Hf2Ti2CN3 (space group Pmmm) by PET-OMAD-S (machine-learned potential) -> enthalpy of formation -1.72 eV atom⁻¹